crystal, symmetry, case, theory, remark, result
clean Ru(0001) surface, -, "band of the antisymmetric deformation of CH3 bonded to Pt (6 modes per cell) at the reacting site after the step Pt(MeCp)Me3 → C9H15Pt* + H* (Pt(MeCp)Me3 dissociates at a C-H bond of the ring's methyl), 1.0 nm² cell", r2SCAN+rVV10, not checked against measurements; the product may have lower forms, IIR per cell (E ⊥ surface) 6.9 km/mol
SiH₃Cl* → SiH₂Cl* + H* on Si-terminated C54-TiSi₂(111) with preadsorbed N(CH₃)₂ at 3.7 nm⁻², -, 1.36 nm² cell, harmonic transition-state theory on rev-vdW-DF2, "this method missed its lab check on clean surfaces' barriers; any barrier to entering the layer is left out; no saddle, as the path falls straight to the products", "log10 of the reactive sticking coefficient at 300 °C, neglecting site blocking by the layer -2.6"
6 Nb atoms clustered on an α-cristobalite SiO₂(101) surface having 4.9 single surface hydroxyls (one OH per Si) per nm², -, "lowest form found, unreacted with the surface", rev-vdW-DF2, the same calculation in r2SCAN+rVV10 missed its lab check; may include a change of the surface itself; rests on an intact structure that is metastable against reacting with the surface, energy required to detach a single atom from the cluster onto the bare surface as an isolated adatom 4.68 eV
wurtzite beryllium monoxide, "P6₃mc, #186", "F-for-O substitution adjacent to a vacancy on the Be sublattice (FO–VBe), in its lowest form at each charge", HSEsol, the spin is unsure; not checked against measurements, "lowest diagonal component of the elastic dipole tensor in its principal axes, for charge state +1 and a Fermi level at the valence band edge (positive if it swells the crystal) -0.6 eV; middle principal elastic dipole moment at charge +1, Fermi level at VBM (sign convention: positive expands the crystal) 3.3 eV; maximum eigenvalue of the elastic dipole tensor Pij for q = +1 and EF = E_VBM (positive = expansive) 7.2 eV"
α-Al2O3, R-3c, "La on Al's site next to Si on Al's site, charge -1, C1 symmetry, atom: the defect's Si, with 3 O as neighbours", PBEsol at r2SCAN's lattice, -, highest single-atom vibrational wavenumber with all other atoms frozen 573 cm^-1
the transition state of the gas-phase reaction RuCp2 + Si(OH)(OSiH3)3 → RuCp(OH) + Si(OSiH3)3(cyclo[CHCHCHCHCH]), -, "singlet path, step 2 of 2; second reactant: a molecular model of a lone silanol; surface modeled: silica", ωB97X-D3(BJ), "another of the model's groups binds in the highest saddle, which may lie too low", magnitude of the imaginary wavenumber 36 cm^-1; length of the extra ruthenium-oxygen bond connecting the two reaction partners 2.27 Å; Ru–O Mayer BO (additional inter-reactant bond) 0.18; Σq_Hirshfeld (atoms of reactant 1) 0.31 e
elemental silicon-I, -, "substitutional Ga impurity adjacent to a substitutional Se impurity (GaSi–SeSi), charge 0, spin 1/2, about C3v symmetry, nucleus: Si with 4 Si at 2.35 to 2.36 Å, 3.86 Å from the atom with the most spin, mean of 3 alike", HSE06, probably depends on the cell's size, net spin within the atom's Voronoi cell 0.009 electrons; Ns↑ − Ns↓ in the atom's PAW sphere 0.001 electrons; p-projected spin magnetization within the atom's PAW sphere 0.001 electrons
β-gallium sesquioxide, -, "N-for-O substitution adjacent to a vacancy on the O sublattice (NO–VO), on the O site with 4 Ga neighbours at a mean 2.01 Å and the O site with 3 Ga neighbours at a mean 1.87 Å, net spin 1 μB at charge +2 and 0 μB at charge +1, in a metastable form at charge +1", HISS, such values missed their lab check, "Eem^vert (e⁻ capture, initial q = +2) 1.19 eV; vertical photoionization energy for electron emission from charge state +1 3.59 eV"
third intermediate in the aqueous cleavage of the Ti-O bond of Ti(OH)3-OSi(OH)3 (a cluster model of a silicate of Ti) by H3PO4, -, "3 further explicit waters, etchant at 1 mol/L, a path on which the metal first binds the new group; at this point: with the bond whole and a new group other than water on the metal", B3LYP-D4/C-PCM, -, Ti-O bond distance (bond to the leaving group) 2.091 Å
zircon (ZrSiO₄), -, Ba-for-Zr substitution (BaZr), r2SCAN, -, unpaired-spin count for q = -1 1; unpaired-spin count for q = -2 0.0
Ta grain-boundary diffusion in fcc Rh along the Σ5 (310)[001] symmetric tilt boundary, -, -, r2SCAN, this method missed its lab check, "vacancy-mediated migration barrier of substitutional Ta on Rh sites along [001], as an Ta–vacancy pair 1.13 eV; vacancy-mediated migration barrier of substitutional Ta on Rh sites along [1-30], as an Ta–vacancy pair 1.30 eV; Em of the Ta interstitial/interstitialcy along [001] 0.62 eV; Em of the Ta interstitial/interstitialcy along [1-30] 0.76 eV"
clean Cu(100) surface, -, "Si atom (in SiH2; bonded to 2 H, and to 4 Cu of the surface) of reacted SiH2I2 (split into SiH2 (on Cu) and 2 × I (on Cu)), coverage 0.99 per nm²", RPBE ΔSCF on r2SCAN+rVV10 geometries, "its lab check passed, but had no case like this; other products may be lower", "Si 2p3/2 core-level binding energy (CLBE, Fermi-level reference, aligned to one measured peak) 99.15 eV"
bare Ir(111), -, "surface Ir atom (bonded to 9 Ir, and to Cl of the adsorbate; level with the adsorbate-free surface's top heavy atom; one of 6 alike) beside the adsorbed product of the step WCl4* → WCl3* + Cl* (earlier: WCl5 dissociates at its bond to Cl), coverage 0.98 per nm²", RPBE ΔSCF on r2SCAN+rVV10 geometries, "its lab check passed, but had no case like this; the product may have lower forms", "Ir 4f7/2 core-level binding energy (CLBE, Fermi-level reference, aligned to one measured peak) 60.47 eV; EB(Ir 4f7/2) − EB(substrate Ir 4f7/2) -0.34 eV"
β-Si₃N₄(0001) surface with 6.0 F atoms and 6.0 NH groups per nm², -, "etch step (*N)SiF3 + H(g) → *N• + SiHF3(g) (H• breaking the last Si-N back bond, from the Si side; once the site has reacted with 2 HF), 1.50 nm² cell", r2SCAN+rVV10, so low a frequency is only rough, TS imag. freq. (lower limit) 61 cm^-1
niobium adatom on zirconium (0001), -, -, PBEsol, -, "d_min(adatom–Zr) at the saddle point of the lowest-energy hopping path 2.45 Å; adatom height at the transition state of the easiest hop, relative to the clean surface's outermost atom 1.78 Å; magnitude of the adatom's Hirshfeld spin moment at the transition state of the lowest-barrier hop 1.22 Bohr magnetons"
near-interface Ge dangling bond with three O back-bonds at GeO₂/Ge(111), -, 5.9 Å into the amorphous GeO2 from interface 2, TASK, one site in one model; its depth differs with its charge; the same calculation in HSE06 missed its lab check, "effective electron correlation energy, U_eff, of the defect in charge state 0 0.29 eV"
single W adatom on Al(111) with Ta in a quarter of its top layer, -, -, RPBE, "not checked against measurements; the adatom is metastable, as it's lower once it enters or rearranges the surface; the added element's arrangement is assumed", lowest hopping diffusion barrier 0.943 eV; Ea for exchange with a surface atom 1.067 eV
HfZrO4, Pc, "Ga on Hf's site next to N on O's site, an ordered alloy, in its lowest form at each charge", HSE06, the supercell may bias an open shell's anisotropy; its two charges lie on unlike sites or axes; not checked against measurements, "ε(+1/-2) − E_VBM at ΔV/V = -1.5% (hydrostatic) 2.365 eV; ε(+1/-2) − E_VBM at ΔV/V = +1.5% (hydrostatic) 2.374 eV; thermodynamic transition level ε(+1/-2) relative to the valence band maximum under -2% biaxial strain in the (001) plane 2.352 eV; Fermi level above EV at which the stable charge state changes between +1 and -2, at -1% strain under uniaxial stress along [100] 2.352 eV; Fermi level above EV at which the stable charge state changes between +1 and -2, at +1% strain under uniaxial stress along [100] 2.381 eV"
HfO₂ with the monoclinic P21/c structure and dual cation substitution by Al (6.25%) and Ta (6.25%), -, "clamped to the polar phase's (001) plane at 0% biaxial strain, in its own lowest orientation, one quasi-random Hf28Al2Ta2O64 cell", r2SCAN+rVV10, not checked against measurements, relative energy with respect to the ferroelectric Pca2_1 film -29.5 meV per formula unit
monoclinic HfO2, P21/c, "Mg on Hf's site next to W on Hf's site, charge -2, spin 1, about C1 symmetry, nucleus: W with 7 O at 1.96 to 2.22 Å, part of the defect and with the most spin", HSE06, "transition-metal guests' couplings missed their lab check; much of the isotropic part may be the PAW potential's error; the PAW potential made test molecules' isotropic parts too large; the orbital term is left out, and may be large; the isotropic part lacks core polarization; in a test radical the isotropic part was over 25% off the all-electron value", tungsten-183 isotropic HFCC -176 MHz
H at an interstitial site in amorphous Sn-Zn oxide (Sn:Zn = 1:1 at. ratio), -, "mean over sites, Fermi level at the conduction band minimum, against ½H2", DD-PBE0, a learned potential made the glass; not checked against measurements, "E_form, charge state +1 -0.56 eV; E_form at charge -1 (only hydride sites included at charge -1) 0.87 eV"
interstitial O near the interface of amorphous Al2O3 on amorphous InGaZn4O7, -, "0.3 Å into the amorphous Al2O3 from interface 2, bonded to 3 Al at charge 0, bonded to 3 Al at charge -2", r2SCAN, one site in one model; the defect moves or rebonds away from this site; not converged with the cell's size; the same calculation in HSE06 missed its lab check, (0/-2) charge transition level above the a-InGaZn₄O₇ VBM 0.68 eV
clean MgO(100) surface, -, "C atom (in C5H7O2; bonded to O and 2 C; one of 2 alike) of reacted acetylacetone (enol) (split into C5H7O2 (on Mg) and H (on O)), coverage 0.71 per nm²", r2SCAN ΔSCF on r2SCAN+rVV10 geometries, "not checked against measurements; other products may be lower; less sure, as electrons probably drifted into a level that the hole pulls down", "core-electron binding-energy shift of C 1s relative to C bonded to O and 2 C in Hacac vapour, C–O 1.25 Å, C–C 1.43 to 1.50 Å -1.72 eV; final-state (screening) part of the C 1s shift (relative to C bonded to O and 2 C in gaseous Hacac, C-O 1.25 Å, C-C 1.43 to 1.50 Å) -1.02 eV"
clean GaAs(110) surface after uptake of 4.4 O atoms/nm², -, "removal of one surface atom as Ga(g), 1.35 nm² cell", HSE06//r2SCAN+rVV10, "not checked against measurements; a rebuilt layer, which a real surface needn't reach; an upper bound", "minimum removal energy over the sites sampled, any ligands coming from the surface 5.29 eV"
monoclinic zirconium(IV) oxide, -, "N interstitial (Nᵢ), net spin 1 μB at charge +2 and 0 μB at charge +1", HSE06, -, (2+/1+) CTL above the VBM 2.14 eV; (2+/1+) CTL below the CBM 3.15 eV
Al(iPr-amd)(C2H5)2 adsorbed on Al/Cu-terminated η2-CuAl(001) (axes b < c < a), -, "iPr-amd: N,N'-diisopropylacetamidinate", rev-vdW-DF2, "this method missed its lab check on binding energies; some starts fell apart, so it may be short-lived", adsorption free energy in the harmonic approximation at 200 °C and 10 Pa 0.56 eV; adsorption free energy in the harmonic approximation at 300 °C and 10 Pa 0.94 eV; adsorption free energy in the harmonic approximation at 400 °C and 10 Pa 1.32 eV
"interstitial fluorine in an amorphous ZrO₂ stack between TiN(001) electrodes, enriched by 5.2 O per nm²", -, "2.4 Å from the electrode's outer plane at interface 1, 8.6×10¹³ per cm²", LAK, one site in one model; only metastable here; includes a wider rearrangement of the stack; another form of the defect shifts it differently; only its sign was checked against measurements, "ΔΦe, positive for increasing effective work function 0.19 eV"
GaN(0001) with every outermost Ga singly capped (OH:H₂O = 3:1), -, "etch step *Ga + *OH + HF(g) + HF(g) → *Ga-F + HF(g) + H2O(g) (HF turning OH into H2O, with a second HF as the proton's relay), 1.05 nm² cell", HSE06-D3(BJ)//r2SCAN+rVV10, "not checked against measurements; the polar slab has an unscreened field; the surface is metastable, as it has a lower form", "overall reaction energy, separated reactants to separated products -0.25 eV; best-site net reaction energy including product desorption, relative to the separated reactants -0.32 eV; energy of the adsorbed products relative to the separated reactants, before desorption -1.08 eV; co-desorption energy of the two gaseous products 0.83 eV"
Rh₂Si, "Pnma, #62", "Co2Si-type structure, axes b < a < c, in tension along [001], other stresses relaxed", RPBE, -, true stress σ at a tensile strain of 13.8% 9.52 GPa; true stress σ at a tensile strain of 15% 9.59 GPa; true stress σ at a tensile strain of 17.5% 9.80 GPa; true stress σ at a tensile strain of 20% 9.83 GPa; true stress σ at a tensile strain of 22.5% 9.67 GPa; true stress σ at a tensile strain of 25% 9.34 GPa
4H-SiC, P63mc, "F on C's site next to a vacancy of C, on the quasi-cubic site of C and the quasi-cubic site of C, net spin 1 μB at charge +2 and 0 μB at charge +1, in a metastable form at charge +1", DD-r2SCAN, such values missed their lab check, "Eem^vert (e⁻ capture, initial q = +2) 1.45 eV; vertical photoionization energy for electron emission from charge state +1 2.50 eV; vertical optical emission energy, defect to valence band, charge +1 before capture 1.00 eV; vertical optical ionization energy, hole to the valence band, initial charge state +2 2.05 eV"
C dangling bond with three Si neighbors and an added F atom near the polar 4H-SiC/SiO₂ interface in model 3, -, "0.9 Å into the 4H-SiC from interface 2, the C face, (000-1), of 4H-SiC against SiO2", r2SCAN, "one site in one model; the site was built around H, so may be tight; a lower structure may be missing; not checked against measurements", "binding energy of F relative to a free F atom (positive if bound), charge state 0 before and after binding 3.44 eV; binding energy relative to an isolated F atom (positive if bound) with the Fermi level at the 4H-SiC valence band maximum 3.44 eV; BE w.r.t. free F atom (positive = bound, midgap EF in 4H-SiC) 3.44 eV; energy released on binding a free F atom with the Fermi level at the bottom of the 4H-SiC conduction band 2.41 eV"
amorphous Ga-Zn oxide (Ga:Zn = 1:1), -, "Zn atom (bonded to 3 O; 3.78 Å from the defect) at an O vacancy (charge +2; the missing O was bonded to 3 Ga; nearest metals Ga at 1.8 Å, Ga at 2.2 Å, Ga at 2.5 Å, Zn at 2.9 Å and Zn at 3.8 Å)", r2SCAN, such values missed their lab check; a learned potential made the glass; includes a lasting rearrangement of the glass, ⁶⁷Zn C_Q 48.4 MHz; ηQ 0.23